DFT results

Formula	Space group	System	Theory	Remark	Result
K2S2O5 (010) surface	P21/m	slab thickness = 6.1 Å	LDA	-	electron affinity (EA) 2.2 eV
ZnAu2Y3 (110) surface	P4/mmm	slab thickness = 10.1 Å	HSEsol	-	work function Φ 3.5 eV
AgAu4Nb	P4/mmm	neutral vacancy on the Au sublattice (next to 8 Au and 4 Nb), supercell size: 24 atoms	optB88-vdW	-	N(E) within ~0.4 eV of EF 0.535 states/eV per atom
Ba5Sb4 (001) surface	Cmce	slab thickness = 4.5 Å	r2SCAN	-	IP 2.7 eV
Al4CuCo	P3m1	Si replacing Al (next to 9 Al and 3 Cu), on 1 of 16 sublattice sites	r2SCAN	-	ΔE_sub 0.6 eV
mcbirneyite (V2Cu3O8)	-	-	PBEsol+DMFT	doubtful: differences from other cells or methods may come from unequal k-meshes, smearings or other settings	largest instantaneous d-shell magnetic moment 0.962 Bohr magnetons
Fe2MnSnN	P4/mmm	Cu substituting for Fe, 1 in 12	PBEsol+DMFT	-	largest lasting magnetic moment of any d shell in the paramagnetic regime 1.732 Bohr magnetons; largest instantaneous d-shell magnetic moment 2.513 Bohr magnetons
Ca3Sr2Ba4 (010) surface	C2/m	slab thickness = 7.0 Å	PET-OMat-S (machine-learned potential)	-	γ_surf 0.3 J/m^2
ZrHfCTe	P63mc	neutral interstitial H, 32 atoms per supercell, pure elements as reference	PET-OMat-S (machine-learned potential)	-	formation enthalpy 0.6 eV
Rh2SrAs2 (110) surface	P21/c	slab thickness = 7.8 Å	r2SCAN	-	γ_surf 0.7 J/m^2
InRh2Mn	Fm-3m	Pb replacing In, on 1 of 8 sublattice sites	PBEsol	not the ground state; doubtful	net spin magnetisation per cell 34.59 Bohr magnetons
Ti2Hf2N3	C2/m	-	HSE06	-	calculated bandgap 0.0 eV